| Compound | Functional | Theoretical band-gap energy [eV] |
|---|---|---|
| hexagonal GdCl₃ | HSE | 5.27 |